## π-erbium borate
r²SCANh results
remark: 4f levels left out
calculated smallest direct gap: 7.20 eV

## ZnNaGe [Imm2, No. 44]
PBEsol with the coupling to phonons results
electronic specific heat coefficient γ: 3.44 mJ/(mol K²)